Simulation summary

AlGaN2 (No. 160), biaxial ε_∥ = -0.8%, (0001) plane; DFT (PBEsol); low-frequency dielectric constant 9.3
Li3PSe4 (Pmn21), at 6 GPa; DFT (PBEsol); low-frequency dielectric constant 9.6
LaLuCu2O2S2 (No. 99); PBEsol+U; low-frequency dielectric constant 22.0
BaMgS2O8 (R-3), +1.2% biaxial strain in the (10-10) plane; DFT (PBEsol); low-frequency dielectric constant 8.7
Ca3HfZr2N6 (No. 12); DFT (PBEsol) (remark: doubtful); low-frequency dielectric constant 72.5
CaCdF4 (No. 141), constrained to the CaZnF4 lattice; DFT (PBEsol); low-frequency dielectric constant 7.6
Cs6OTe2 (No. 164); DFT (PBEsol); low-frequency dielectric constant 11.7
Mg2BeHgZn2TeS5 (No. 1); DFT (PBEsol); low-frequency dielectric constant 10.0
InVO4 (Cmcm), +1.5% biaxial strain in the (100) plane; DFT (r2SCAN); low-frequency dielectric constant 9.0
RbScTe2 (No. 166), +1% uniaxial strain parallel to [1-100]; DFT (PBEsol) (remark: doubtful); low-frequency dielectric constant 16.1
CaSc2ZrO6 (R3), at 7.5 GPa; DFT (PBEsol); low-frequency dielectric constant 16.6
CdHe2TiF6 (No. 225); DFT (PBEsol); low-frequency dielectric constant 6.8